Simulation summary

crystal	space group	system	theory	remark	result	expt.
rhombohedral LaSc2N	R-3m, rhombohedral	on the lattice of YSc2N	rev-vdW-DF2	-	density of states N(E) averaged over approximately EF ± 0.2 eV 1.135 states/eV per atom; average Fermi velocity 2.581 10⁵ m/s	-
hexagonal CsIF2	P63/mmc, hexagonal	-	DFT-LDA	without LO-TO splitting	highest optical phonon frequency at Γ 479 cm-1	-
tetragonal HfTi2InB	P4/mmm, tetragonal	-	DFT (PBEsol)	-	volume per atom 16.8 Å³ per atom	-
tetragonal Tl2MnSnSe4	I-42m, tetragonal	-	DFT (PBEsol)	-	volume per atom 26.2 Å³ per atom	-
rhombohedral HgZnO2	R3m, rhombohedral	-	DFT (PBEsol)	-	volume per atom 14.1 Å³ per atom	-
trigonal copper germanium selenide (Cu2GeSe3)	P31m, trigonal	-	DFT (r2SCAN)	-	crystal density 5.541 g/cc; nearest-neighbor distance averaged over all atoms 2.381 Å; lattice parameter a 6.831 Å; lattice parameter c 6.476 Å; shortest distance between copper and a neighbouring atom 2.341 Å	Cu2GeSe3 (tetragonal): density 5.57 g/cm³ (experimental, not X-ray)
stannite-type CZGeS	-	+0.8% uniaxial strain along [001]	hybrid DFT (HSE06)	-	volume per atom 18.9 Å³ per atom	-
hexagonal YLiGa	P63/mmc, hexagonal	at 4 GPa	DFT (r2SCAN)	-	minimum optical phonon frequency ω_min at the Γ point (imaginary modes negative) 68.76 cm-1	-
Cr3Si-type Mo3Al	-	-	DFT (r2SCAN)	-	lattice parameter a 4.946 Å; crystal density 8.640 g/cc; nearest-neighbor distance averaged over all atoms 2.546 Å	a = 4.95 Å (A15), density 8.619 g/cm³ (X-ray)
monoclinic RbAsCl4	C2, monoclinic	-	DFT (PBEsol)	-	volume per atom 31.9 Å³ per atom	-
orthorhombic AlInPBi	Pmm2, orthorhombic	-	hybrid DFT (HSE06)	-	ΔHf -0.18 eV/atom	-
monoclinic In2Al2NP3	C2, monoclinic	-	DFT (PBEsol)	-	ΔHf -0.40 eV/atom	-
tetragonal NiPtSi4	P4/mmm, tetragonal	-	DFT (PBEsol)	-	volume per atom 14.5 Å³ per atom	-
orthorhombic LuScS2BrCl	Pmm2, orthorhombic	-	rVV10	-	minimum optical phonon frequency ω_min at the Γ point (imaginary modes negative) 58.23 cm-1	-
monoclinic CuNbO3	C2/m, monoclinic	-1.5% biaxial strain in the (100) plane	DFT (r2SCAN)	doubtful	static dielectric constant ε0 18.9	-
hexagonal W2Ru3Ir3	P-6m2, hexagonal	-	DFT (r2SCAN)	-	volume per atom 14.2 Å³ per atom	-